We ran transition-state theory on optB88-vdW//r2SCAN+rVV10 (no better than guessing on published processes) on the initial uptake of HfCl4 after the inhibitor trimethoxy(propyl)silane (100 Pa; a layer with a one-molecule gap in each cell wherever it stays) on natively oxidized Cu (modeled by Cu<sub>2</sub>O(100), 5.6 μ-OH/nm²) vs amorphous SiO<sub>2</sub> (4.1 OH/nm²) (precursor pressure at the surface 10 Pa) (remark: r2SCAN+rVV10 missed its lab check on sticking probabilities; first steps on ideal surfaces, not a film's selectivity; one patch of a glass that a learned potential made; the slab has a lower form; this approach missed its lab check on selectivity) and found that its log₁₀(r(oxidised Cu)/r(SiO<sub>2</sub>)), T = 150 °C is 0.0, its log₁₀(r(oxidised Cu)/r(SiO<sub>2</sub>)), T = 250 °C is 0.0 and its log₁₀(r(oxidised Cu)/r(SiO<sub>2</sub>)), T = 350 °C is 0.0.
When aqueous [Ti(C3H4O3)(OH)2(H2O)2] (distorted octahedral, singlet, ligand bound by 1 alcohol O and 1 carboxyl O; ligand, in any protonation state: L-lactate) is calculated with ωB97M-V/SMD//B3LYP-D4 with no outer waters, the Wiberg bond order from Ti to the ligand's alcohol O is 0.98, the ligand carboxyl O–Ti Wiberg bond order is 0.44, the lowest Wiberg index between titanium and a hydroxo ligand is 0.95, the WBI_max(Ti–OH) is 0.96, the smallest Wiberg bond order among the Ti–OH2 bonds is 0.25 and the maximum Ti–OH₂ Wiberg bond index is 0.29.
We ran r2SCAN+rVV10 on polar o-HfO<sub>2</sub> with 3.12% of the cations replaced by Sr and 1.56% of the O sites left vacant as compensation (Hf<sub>31</sub>SrO<sub>63</sub> SQS (one configuration), (111) film strained biaxially by +1%, collective polarization reversal with role reversal of polar and spacer layers) (remark: another path to the same state is lower) and found that its transition-state cell volume normalised by the number of cation sites is 35.27 Å³ and its calculated band-gap energy (at the transition state) is 4.2 eV.
We ran r2SCAN meta-GGA on Cu-for-Al substitution at the CSL interface of Al<sub>3</sub>Sc(111) and Ti-terminated TiN(111) (substitutional solute on the Al sublattice at 3.6 Å from the interfacial plane, 0.87 nm² per solute, 1:4 supercell matching, rotation 0°, in-plane strain in TiN of -3.4% and -3.4%) (remark: not checked against measurements; an idealized interface, with no sites tried inside the TiN) and found that its solute segregation energy, referenced to a substitutional site in bulk Al<sub>3</sub>Sc (negative values favour segregation) is 0.21 eV.
When perovskite CaTiO<sub>3</sub> with 1 Al and 1 Ta both substituting for Ti per 8 formula units (most stable configuration found, fully relaxed, P-1 symmetry, pseudocubic a ≤ b ≤ c) is calculated with DFT (PBEsol) (remark: the same calculation in r2SCAN+rVV10 missed its lab check), the soft phonon frequency for polarization along a is 61 1/cm, the polar soft-mode frequency ω<sub>SM</sub> along b is 61 1/cm, the c-axis soft-mode frequency is 50 1/cm, the soft-mode fraction of the ionic dielectric constant along a is 0.28, the soft-mode share of the b-axis lattice permittivity is 0.69 and the fractional soft-mode contribution to ε<sub>ion</sub> along c is 0.75.
When Ca1 Li2 (space group Fd-3m) (r2SCAN-optimized geometry) is calculated with HSE06 + Boltzmann transport with a constant relaxation time (remark: the same calculation in r2SCAN missed its lab check on Hall coefficients for a constant mean free path), the ordinary R<sub>H</sub> (295 K, B → 0) is -1.71 ×10⁻¹⁰ m³/C.
We ran ωB97M-V//ωB97X-D3(BJ) on the product complex for the gas-phase ligand-exchange reaction MoO<sub>2</sub>Br<sub>2</sub> + Al(C<sub>2</sub>H<sub>5</sub>)<sub>3</sub> → MoO<sub>2</sub>(C<sub>2</sub>H<sub>5</sub>)Br + Al(C<sub>2</sub>H<sub>5</sub>)<sub>2</sub>Br (spin-zero state) (remark: not checked against measurements) and found that its relative enthalpy at 298 K (vs. separated reactants) is -169.8 kJ/mol.
We ran HSE06 hybrid DFT on Zr5Sn3N (space group P63/mcm) (r2SCAN structure) and found that its ρ₀λ product along a (constant mean free path approximation) is 32.9 ×10⁻¹⁶ Ω m², its resistivity–mean free path product for transport along c, constant-λ approximation is 18.6 ×10⁻¹⁶ Ω m² and its ρλ (constant λ, from direction-averaged σ) is 26.2 ×10⁻¹⁶ Ω m².
We ran scalar-relativistic PBE0 on a two-atom system of uncharged In and Ba in free space (lowest electronic state found, classical scattering, repulsive part of the potential, vs. center-of-mass energy) (remark: not checked against measurements) and found that its diffusion cross section at 100 eV is 5.93 Å², its diffusion cross section at 300 eV is 3.71 Å², its diffusion cross section at 1000 eV is 2.10 Å² and its diffusion cross section at 3000 eV is 1.12 Å².
We ran r2SCAN meta-GGA on a substitutional Ag atom in copper (space group Fm-3m) and found that its relaxation volume V<sub>rel</sub> calculated with a supercell of 216 lattice sites is 6.6 Å³, its nearest defect atom–Cu distance is 2.59 Å and its net atomic charge of the Ag defect atom from Bader analysis is -0.18 e.
We ran r2SCAN+rVV10 on rev-vdW-DF2 geometries on an ordered monolayer of the amine C4H11N (R-NH2 → RNH2*, R = butyl) on clean Co(0001) (packing density 4.76 molecules/nm², 1 per supercell) (remark: this kind of calculation missed its lab check; such changes were mostly too negative) and found that its work function shift ΔΦ on coating is -3.06 eV.
When the step running along the [1-11] direction on the (110) facet of ruthenium monoaluminide (space group Pm-3m) (Al atom coordinated by 12 atoms within 3.09 Å, non-reconstructed (3 2 -1) vicinal with single-height steps separating terraces of width 6.1 Å) is calculated with DFT (PBEsol), the displacement Δz from the ideal bulk site along the outward normal of the vicinal surface is 0.04 Å and the average relative bond-length change Δd/d<sub>bulk</sub> is 0.1 %.
When an H atom (neighbours Ga at 1.58 Å (which has 3 O); nearest O at 2.65 and 2.72 Å) at an O vacancy holding one H (charge +1; as H on metal; the missing O was bonded to 1 In and 2 Ga; nearest metals Ga at 1.8 Å, In at 2.3 Å, Ga at 2.7 Å, In at 3.6 Å and In at 3.6 Å) in amorphous multicomponent oxide with In, Ga and Zn cations in a mole ratio of 4:1:1 is calculated with r2SCAN meta-GGA (remark: such values missed their lab check, which had only other elements; a learned potential made the glass), the quadrupolar coupling C_Q(²H) is 0.069 MHz and the EFG asymmetry parameter η is 0.12.
When the gas-phase reaction GeCl4 + H2O → GeCl3(OH) + HCl is calculated with PBE0-D3(BJ), the absolute wavenumber of the transition state's imaginary normal mode is 427 1/cm, the transition-state O-H bond length (bond being broken) is 1.135 Å, the transition-state Ge-Cl bond length (bond being broken) is 2.706 Å, the internuclear distance of the partially formed Cl-H bond in the activated complex is 1.614 Å and the internuclear distance of the partially formed Ge-O bond in the activated complex is 1.879 Å.
When BO* → B* + O* on W(110) is calculated with RPBE//rev-vdW-DF2, the reaction barrier measured from the adsorbed reactant is 1.09 eV.
We ran rev-vdW-DF2 on the bond scission of adsorbed CH<sub>3</sub>OH that gives CH<sub>2</sub>OH* and H* on nickel (111) and found that its breaking C-H bond distance at the TS is 1.56 Å, its magnitude of the TS imaginary frequency with the slab atoms held fixed is 857 1/cm, its transition-state net Bader charge of the adsorbate is -0.04 e and its ZPE correction to the forward barrier is -0.19 eV.
When the aqueous cleavage of the Ge-Si bond of Ge(OSiH3)(SiH3)2-SiH3 (a cluster model of SiGe under its native oxide) by F⁻ (3 further explicit waters, etchant at 1 mol/L, associative path) is calculated with ωB97M-V/C-PCM//B3LYP-D4 (remark: this method missed its lab check; ωB97M-V's barriers for Ge and SiGe are far above those from measured etch rates), the Gibbs free energy of activation ΔG‡ at 25 °C for the greatest climb from the reactants or any previously reached minimum is 137.0 kJ/mol and the base-10 logarithm of the per-bond Eyring rate in s⁻¹ at 25 °C and an etchant concentration of 1 mol L⁻¹ is -11.2.
We ran r2SCAN meta-GGA on a-HfO<sub>2</sub>/a-InGaZn<sub>4</sub>O<sub>7</sub> interface with a nearby oxygen vacancy (4.0 Å from interface 2 in a-InGaZn<sub>4</sub>O<sub>7</sub>, coordinated by 1 Ga and 2 Zn, E<sub>F</sub> at the a-InGaZn<sub>4</sub>O<sub>7</sub> VBM, chemical potential referenced to O<sub>2</sub> molecules) (remark: one site in one model; not checked against measurements) and found that its E^f (q = +1) is 2.15 eV and its E^f (q = 0) is 3.50 eV.
We ran r2SCAN meta-GGA on interstitial H next to interstitial H in beta-Ga2O3 (space group C2/m) (charge 0) and found that its net atomic charge from Bader analysis for one O atom 2.0 Å from the center of the defect is -1.30 e, its average Bader charge of 2 Ga atoms 2.0 Å from the defect center is 1.92 e, its average Bader charge of 2 O atoms 2.2 Å from the defect center is -1.30 e, its average Bader charge of 2 O atoms 2.3 Å from the defect center is -1.31 e, its net atomic charge from Bader analysis for one O atom 2.4 Å from the center of the defect is -1.29 e and its average Bader charge of 3 Ga atoms 2.8 Å from the defect center is 1.99 e.
When a Ge dangling bond (backed by two Ge and one Si) with added H near the interface of SiO2 on relaxed Si0.25Ge0.75(001) (0.5 Å deep in Si<sub>0.25</sub>Ge<sub>0.75</sub>, measured from interface 2) is calculated with r2SCAN meta-GGA (remark: one site in one model; this method missed its lab check), the bond length Ge-H (q = 0) is 1.528 Å, the ω<sub>e</sub> of the Ge-H stretch, charge state 0 is 2117 1/cm, the anharmonic Ge-H stretch wavenumber, charge state 0 is 2054 1/cm, the harmonic Ge–deuterium stretch wavenumber, q = 0 is 1508 1/cm and the anharmonic Ge–D stretching-mode wavenumber (q = 0) is 1476 1/cm.
We ran RPBE on rescaled r2SCAN geometries on a freestanding 0.66-nm-thick (111)-oriented thin film of metallic rhodium (space group Fm-3m) (slab of 3 atomic layers, ordered O adlayer (8 atoms/nm²) on the top surface, 300 K, transport along [10-1]) (remark: not checked against measurements; functionals differ widely on its moments) and found that its ballistic electrical conductance per unit width with a rigid -0.2 eV shift of the Fermi level is 13.3 G₀/nm, its ballistic electrical conductance per unit width with a rigid -0.1 eV shift of the Fermi level is 13.0 G₀/nm, its ballistic electrical conductance per unit width with a rigid +0.1 eV shift of the Fermi level is 11.8 G₀/nm and its ballistic electrical conductance per unit width with a rigid +0.2 eV shift of the Fermi level is 11.7 G₀/nm.
When an isolated pair of neutral As and Sr atoms (lowest electronic state found, relative to the separate atoms) is calculated with scalar-relativistic PBE0 (remark: not checked against measurements), the interaction energy ΔE<sub>int</sub> at 0.7 Å is 620.7 eV, the interaction energy ΔE<sub>int</sub> at 0.8 Å is 375.3 eV, the interaction energy ΔE<sub>int</sub> at 0.9 Å is 240.3 eV, the interaction energy ΔE<sub>int</sub> at 1 Å is 159.1 eV, the interaction energy ΔE<sub>int</sub> at 1.1 Å is 106.8 eV and the interaction energy ΔE<sub>int</sub> at 1.2 Å is 71.64 eV.
We ran TASK on Al1 Au2 Sc1 (space group Fm-3m) (remark: not checked against measurements; the lattice has imaginary phonons at 295 K in one or more functionals) and found that its total Fermi surface area, summed over both spins is 30.2 Å⁻², its average carrier speed at the Fermi level is 8.98 ×10⁵ m/s and its g(E<sub>F</sub>), electronic density of states per atom at the Fermi level is 0.434 states/(eV atom).
When the reaction Li* + F* + Hacac(g) → Li(acac)* + HF(g) at a top Li atom (originally bonded to 5 F) on LiF(100) (A = 1.18 nm² per surface cell) is calculated with RPBE//r2SCAN+rVV10 (remark: not checked against measurements), the reaction energy of the ligand's uptake is 1.38 eV.